Simulation summary

We ran DFT (LDA) on a (0001)-oriented film of Zn₂Co₃Ge₂ (about 13 Å thick (on the ordered crystal's own axes)) and found that its E_vac − E_F is 4.50 eV.
When gallium at the germanium position (Ga_Ge) in AlYGeO₅ [Pbam] (1 in 4) is calculated with AM05, the net spin magnetisation per cell is 0.993 μ_B and the largest local magnetic moment (spin contribution) is 0.156 μ_B.
When SnMgNa₂Se₄ [I4̄] is calculated with hybrid DFT (HSE06) (remark: doubtful: it includes the strain energy of another functional's geometry), the ΔH_f is -1.01 eV atom⁻¹.
We ran DFT (r2SCAN) on Cu₃Pt₆W₂Mo [Cmmm] and found that its ΔH_f is -0.28 eV atom⁻¹.